First-principles data

## Al (Fm-3m), cleavage along a (111) plane decorated with H interstitials, 1 H per 9 primitive in-plane unit cells (planar density 1.61 × 10¹⁴ cm⁻²), electrically neutral cell, fracture plane between layers initially 2.30 Å apart
r2SCAN results
rigid decohesion energy at an opening of 0.25 Å: 0.147 J/m²
rigid decohesion energy at an opening of 0.45 Å: 0.382 J/m²
rigid decohesion energy at an opening of 0.65 Å: 0.628 J/m²
rigid decohesion energy at an opening of 0.9 Å: 0.894 J/m²
rigid decohesion energy at an opening of 1.4 Å: 1.263 J/m²
rigid decohesion energy at an opening of 2.2 Å: 1.551 J/m²

## AlN (P63mc), cleavage through a sheet of interstitial N in the (10-10) plane, wurtzite structure, 1.62 N per nm² or 1 per 4 primitive cells of the plane, neutral cell, cut between atomic planes 1.79 Å apart, with Al and N outermost on both sides
r2SCAN results
unrelaxed cleavage energy at full separation: 5.999 J/m²